At the r²SCAN level, Mn2Ni3Cu [P4/mmm] shows a computed band gap E_g of 0.00 eV.